DFT results

rev-vdW-DF2 run on Hf(NEtMe)4 adsorbed on bare Ta(110), molecular adsorbate, areal density 0.81 nm⁻² (remark: the same calculation in r2SCAN+rVV10 missed its lab check) finished: adsorption energy (negative if bound) = -2.81 eV
r2SCAN+rVV10//rev-vdW-DF2 run on the reaction HI* → H* + I* on Rh(111) precovered with 7.0 Cl per nm², 1.01 nm² cell (remark: the same calculation in rev-vdW-DF2 missed its lab check on clean surfaces' barriers; the slab's lower magnetic state isn't used) finished: reverse activation barrier from the separately adsorbed products = 1.19 eV